| Crystal | Case | Theory | Remark | Quadrupole coupling C_Q of ¹⁷O [MHz] | Field-gradient asymmetry η |
|---|---|---|---|---|---|
| amorphous InGaZnO4 | O atom (bonded to 1 In and 2 Ga; to 2 In and 2 Ga without the defect; 2.40 Å from the defect) at an O vacancy holding two H (charge +2; as one H on metal and a hydroxyl; the missing O was bonded to 1 In and 2 Ga; nearest metals Ga at 1.9 Å, Ga at 2.1 Å, In at 2.3 Å, Zn at 2.9 Å and Zn at 3.1 Å) | r²SCAN | such values missed their lab check; a learned potential made the glass; includes a lasting rearrangement of the glass | 4.35 | 0.27 |